DFT results

transition-state theory on r2SCAN+rVV10 run on amorphous SiO₂ with 4.1 OH/nm², reaction [C4H9O3P]H* + Hf(MeCp)2Me(OMe) → [C4H9O3P]Hf(MeCp)2(OMe)* + CH4 (Hf(MeCp)2Me(OMe) = methoxo(methyl)bis(methylcyclopentadienyl)hafnium) at a full inhibitor layer of butylphosphonic acid (bound by BuPO3H2 + OH* → PC4H10O3* + H2O; 3.4 per nm²), cell footprint 1.45 nm², gas pressure set to 10 Pa (remark: not checked against measurements; from a constrained structure, not a true saddle; one patch of a glass that a learned potential made; the slab has a lower form; the top may be a constrained point on the way into the layer; with estimated vibrations) finished: log10 of the prefactor of the reaction from the adsorbed state in s⁻¹ at 250 °C = 12.0, log10 of the rate constant from the adsorbed state in s⁻¹ at 250 °C = -1.8, log10 γ (γ = reaction probability per collision) at 250 °C = -13.0
transition-state theory on ωB97M-V//r2SCAN+rVV10 run on amorphous HfO₂ with 6.7 OH/nm², reaction ZnEt2 → ZnEt* + Et* (ZnEt2 = diethylzinc), cell footprint 1.19 nm², gas pressure set to 10 Pa (remark: r2SCAN+rVV10 missed its lab check on sticking probabilities; one patch of a glass that a learned potential made; with estimated vibrations) finished: log10 of the rate constant from the adsorbed state in s⁻¹ at 250 °C = 7.0
r2SCAN+rVV10 run on bare TiN(100), reaction [C5H4N]* + Mo(cht)(CO)3 → [C5H4N]Mo(cht)(CO)2* + CO (Mo(cht)(CO)3 = tricarbonyl(cycloheptatriene)molybdenum) at a full inhibitor layer of pyridine (bound by pyridine → C5H4N* + ½ H2; 4.5 per nm²), 1.78 nm² cell (remark: not checked against measurements; from a constrained structure, not a true saddle) finished: saddle-point energy relative to the isolated reactants = 5.05 eV
rev-vdW-DF2//r2SCAN+rVV10 run on W(110) (clean surface), tetrakis(dimethylamido)hafnium adsorbed on a full inhibitor layer of phenylphosphonic acid (bound by PhPO3H2 → PC6H6O3* + ½ H2; 2.0 per nm²), less one molecule per cell,, 1.48 nm² surface unit cell (remark: not checked against measurements) finished: adsorption energy of the intact molecule, negative when bound = -1.98 eV
rev-vdW-DF2//r2SCAN+rVV10 run on bare Ru(0001), reaction CoCp2 → C10H9Co* + H* (by C-H scission; CoCp2 = bis(cyclopentadienyl)cobalt) at a full inhibitor layer of bis(dimethylamino)dimethylsilane (bound by SiMe2(NMe2)2 → SiC6H17N2* + ½ H2; 1.9 per nm²), 1.57 nm² cell (remark: not checked against measurements; the inhibitors move aside, over an unknown barrier) finished: saddle-point energy relative to the isolated reactants = 0.52 eV, Ea from the adsorbed state = 1.16 eV, ΔE‡ shift of the TS level by the inhibitor (inhibited − uninhibited, best site on each) = 1.96 eV, reaction energy with the products still adsorbed, referenced to the separated reactants = -0.40 eV
RPBE//r2SCAN+rVV10 run on Cu(111) (clean surface), reaction Mn(EtCp)2 → Mn(EtCp)* + EtCp* (Mn(EtCp)2 = bis(ethylcyclopentadienyl)manganese), 0.88 nm² surface unit cell (remark: not checked against measurements; the gas's spin state is unsure) finished: reaction energy with the products still adsorbed, referenced to the separated reactants = 0.50 eV